Calculated properties

When Pb₂SnTiO₆ in P4mm is calculated with PBE, the ρ_calc is 8.124 g/cm3, the average nearest-neighbor distance is 2.065 Å, the unit-cell edge length a is 5.668 Å, the unit cell dimension c is 4.306 Å and the mean distance d_avg of the 5 nearest atoms from the Sn site is 2.072 Å.

When CdZnSSe in R3m is calculated with PBEsol (remark: without LO-TO splitting), the top zone-centre optical mode is 277 1/cm.